First-principles data

Task: estimate the r2SCAN+U result for Na2Fe(SO4)F3 [P21/m, No. 11].
Answer: mean Bader basin volume (Na) 8.7 Å³, mean Bader basin volume (Fe) 7.2 Å³, mean Bader basin volume (S) 3.5 Å³, mean Bader basin volume (O) 15.8 Å³ and mean Bader basin volume (F) 14.8 Å³

Task: estimate the r2SCAN result for La12Pd5Sn [Immm, No. 71].
Answer: mean Bader basin volume (La) 29.8 Å³, mean Bader basin volume (Pd) 30.0 Å³ and mean Bader basin volume (Sn) 48.0 Å³

Task: estimate the r2SCAN+rVV10 result for La4GeBiS2 [P2/m, No. 10].
Answer: mean Bader basin volume (La) 23.8 Å³, mean Bader basin volume (Ge) 36.9 Å³, mean Bader basin volume (Bi) 42.1 Å³ and mean Bader basin volume (S) 30.7 Å³

Q: What does r2SCAN give for CoNi3Si4 [Pm]?
A: The mean Bader basin volume (Co) is 12.0 Å³, the mean Bader basin volume (Ni) is 12.0 Å³ and the mean Bader basin volume (Si) is 11.6 Å³.

Task: estimate the r2SCAN+rVV10 result for Ba8AgAu3 [R-3m].
Answer: mean Bader basin volume (Ba) 47.4 Å³, mean Bader basin volume (Ag) 49.5 Å³ and mean Bader basin volume (Au) 48.9 Å³

Q: What does r2SCAN give for La6Ag5Sn [Immm, No. 71]?
A: The mean Bader basin volume (La) is 25.1 Å³, the mean Bader basin volume (Ag) is 30.6 Å³ and the mean Bader basin volume (Sn) is 36.9 Å³.

Task: estimate the r2SCAN+rVV10 result for K2Pu2ZrSe6 [C2/m, No. 12].
Answer: mean Bader basin volume (K) 22.1 Å³, mean Bader basin volume (Pu) 21.5 Å³, mean Bader basin volume (Zr) 13.7 Å³ and mean Bader basin volume (Se) 38.3 Å³

Task: estimate the r2SCAN result for Hf4Ru3Cu [Pmmm, No. 47].
Answer: mean Bader basin volume (Hf) 13.4 Å³, mean Bader basin volume (Ru) 21.5 Å³ and mean Bader basin volume (Cu) 16.9 Å³

Task: estimate the r2SCAN+rVV10 result for Ca3Y3ScSe8 [R-3m, No. 166].
Answer: mean Bader basin volume (Ca) 13.6 Å³, mean Bader basin volume (Y) 15.6 Å³, mean Bader basin volume (Sc) 11.3 Å³ and mean Bader basin volume (Se) 35.4 Å³

Q: What does r2SCAN+rVV10 give for Rb3Ce3TiTe8 [R-3m, No. 166]?
A: The mean Bader basin volume (Rb) is 30.1 Å³, the mean Bader basin volume (Ce) is 23.1 Å³, the mean Bader basin volume (Ti) is 11.8 Å³ and the mean Bader basin volume (Te) is 50.1 Å³.

Q: What does r2SCAN give for Fe2Rh3Pd3 [Pmmm, No. 47]?
A: The mean Bader basin volume (Fe) is 10.3 Å³, the mean Bader basin volume (Rh) is 15.2 Å³ and the mean Bader basin volume (Pd) is 15.0 Å³.

Q: What does r2SCAN give for Ba2CaSbO6 [R-3]?
A: The mean Bader basin volume (Ba) is 23.5 Å³, the mean Bader basin volume (Ca) is 10.8 Å³, the mean Bader basin volume (Sb) is 8.6 Å³ and the mean Bader basin volume (O) is 14.4 Å³.

Q: What does r2SCAN give for FePt3Zn [C2/c, No. 15]?
A: The mean Bader basin volume (Fe) is 9.7 Å³, the mean Bader basin volume (Pt) is 17.5 Å³ and the mean Bader basin volume (Zn) is 10.0 Å³.

Task: estimate the r2SCAN+U result for CuCr3(PO4)4 [Pm, No. 6].
Answer: mean Bader basin volume (Cu) 9.1 Å³, mean Bader basin volume (Cr) 7.7 Å³, mean Bader basin volume (P) 2.8 Å³ and mean Bader basin volume (O) 13.6 Å³

Q: What does r2SCAN give for U2Re2C3 [C2/m, No. 12]?
A: The mean Bader basin volume (U) is 17.9 Å³, the mean Bader basin volume (Re) is 15.7 Å³ and the mean Bader basin volume (C) is 10.1 Å³.

Task: estimate the r2SCAN result for RaGa2O4 [P6322, No. 182].
Answer: mean Bader basin volume (Ra) 29.6 Å³, mean Bader basin volume (Ga) 9.0 Å³ and mean Bader basin volume (O) 16.5 Å³